DFT results

According to SOGGA11-X, cubic perovskite RbNiF$_{3}$ has a theoretical widest gap near the Fermi level of 9.983 eV, a theoretical gap between filled and empty levels of 9.983 eV and a largest spin moment on one atom of 1.805 μB.

At the LDA level, Rb$_{2}$TeBr$_{4}$I$_{2}$ (I4/m, no. 87) shows a theoretical widest gap near the Fermi level of 1.742 eV and a theoretical gap between filled and empty levels of 1.742 eV.

According to r²SCAN+D3(BJ), a Cu atom occupying a Cd lattice site in ordered Mg$_{0.5}$Cd$_{0.5}$I$_{2}$ (R$\bar{3}$m, no. 166) (1 of 4 replaced) has a theoretical widest gap near the Fermi level of 1.799 eV and a theoretical gap between filled and empty levels of 0.512 eV.

According to HSE06, F substituting for O (3-fold site) in CoSO4 (Pnma) (1 in 32) (remark: not the ground state) has a theoretical widest gap near the Fermi level of 3.277 eV, a theoretical gap between filled and empty levels of 0.020 eV, a net spin moment of the cell of 23 μB and a largest spin moment on one atom of 2.701 μB.

According to HISS, a Sn atom occupying an As lattice site in In$_{2}$Al$_{2}$P$_{3}$As (Fmm2, no. 42) (1 of 4 replaced) has a theoretical widest gap near the Fermi level of 0.625 eV, a net spin moment of the cell of 1 μB and a largest spin moment on one atom of 0.166 μB.

At the GW (G₀W₀@r²SCAN) level, Li$_{2}$TiF$_{6}$ (P4$_{2}$/mnm, no. 136) shows a theoretical widest gap near the Fermi level of 9.163 eV and a theoretical gap between filled and empty levels of 9.163 eV.

At the mBEEF level, Cd$_{2}$Zn$_{2}$STe$_{3}$ (Pm, no. 6) shows a theoretical widest gap near the Fermi level of 1.269 eV and a theoretical gap between filled and empty levels of 1.269 eV.

At the SOGGA level, a Lu atom occupying a Sr lattice site in SrBi$_{2}$O$_{4}$ (C2/m, no. 12) (1 of 4 replaced) shows a theoretical widest gap near the Fermi level of 2.256 eV and a theoretical gap between filled and empty levels of 0.000 eV.

According to DSH, a Nb atom occupying a Ta lattice site in Ba$_{2}$AlTaO$_{6}$ (Fm$\bar{3}$m, no. 225) (1 of 4 replaced) has a theoretical widest gap near the Fermi level of 5.984 eV and a theoretical gap between filled and empty levels of 5.984 eV.

At the HSE06 level, Cs$_{8}$SeCl$_{5}$Br$_{2}$ (C2/m, no. 12) (near configuration) shows a theoretical widest gap near the Fermi level of 2.446 eV, a theoretical gap between filled and empty levels of 1.384 eV, a net spin moment of the cell of 2 μB, a largest spin moment on one atom of 0.878 μB and an interaction energy of the pair (negative for attraction) of -0.037 eV.

At the GGA-PBEsol level, BaP$_{2}$O$_{4}$H$_{4}$ (Ccce, no. 68) shows a theoretical widest gap near the Fermi level of 5.058 eV and a theoretical gap between filled and empty levels of 5.058 eV.

According to HSE06, a Pd atom occupying a S lattice site in SO$_{3}$ (P2$_{1}$/c, no. 14) (1 of 8 replaced) has a theoretical widest gap near the Fermi level of 2.657 eV and a theoretical gap between filled and empty levels of 1.888 eV.